r2SCAN predicts that tetragonal Li2PdSi (100) [P4_2/mmc] has a surface energy of 0.82 J/m². r2SCAN gives cubic sodium auride (100) [Fm-3m] (remark: perhaps lowered by a distortion) a surface energy of 0.23 J/m². r2SCAN predicts that rhombohedral GdLu3O6 [R3] has a formation energy of -3.78 eV per atom. r2SCAN+rVV10, without spin-orbit coupling, over all directions gives tetragonal Bi2HfO4S [P4/mmm] an electron effective mass of 0.22 electron masses. r2SCANh gives alpha-bismuth orthotantalate a theoretical band gap of 4.37 eV. Experimentally, BiTaO4 (phase not stated) has a band gap of 2.6 eV. r2SCAN, for the best-conducting or the mean polarisation predicts that orthorhombic YSc6Se8 [Immm] has an energy of the lowest plasmon for the best-conducting or the mean polarisation of 1.89 eV. r2SCAN+rVV10 gives triclinic CuAgAsP3 [P-1] a magnetic moment of 0.00 μB per atom. r2SCAN+rVV10 predicts that cubic TlPbF3 [Pm-3m] has a formation energy of -2.16 eV per atom. r2SCAN+rVV10 predicts that trigonal Na2LuIn3Te6 [P-3m1] has a bulk modulus of 39 GPa. r2SCAN+U gives rhombohedral ZnMnTi2O6 [R3] a bulk modulus of 184 GPa. HSE06 predicts that monoclinic Zn2Sn2Sb3P [C2] has a theoretical band gap of 0.64 eV. r2SCANh gives trigonal SrBi2O6 [P-31m] a formation energy of -1.45 eV per atom. r2SCAN gives Cd4GeTeS5 [Cc] a theoretical band gap of 1.96 eV. r2SCAN gives Ti3GaC2 MAX phase (spin-orbit: if heavy) a phonon-limited resistivity at 300 K along the best direction in r2SCAN, with any correction for spin-orbit coupling of 13.96 μΩ cm, a ratio of the highest to the lowest resistivity by direction in r2SCAN, with any correction for spin-orbit coupling of 5.18, a phonon-limited resistivity at 77 K by Ziman's formula in r2SCAN, with any correction for spin-orbit coupling of 2.39 μΩ cm, a rise of the phonon-limited resistivity with temperature at 300 K in r2SCAN, with any correction for spin-orbit coupling of 0.414 % per K, a Drude lifetime of the electrons at 300 K in r2SCAN, with any correction for spin-orbit coupling of 20.0 fs and a plasma energy in r2SCAN, with any correction for spin-orbit coupling of 3.58 eV. r2SCAN gives orthorhombic Li3MgZrNb3W4O24 [Pmm2] an electronic permittivity of 4.87, a lowest optical vibration at Γ of -81 cm⁻¹ and a highest vibration at Γ, with the longitudinal shift of 971 cm⁻¹. r2SCAN+rVV10 gives tetragonal CdZn3Se4 [I-42m] a bulk modulus of 64 GPa.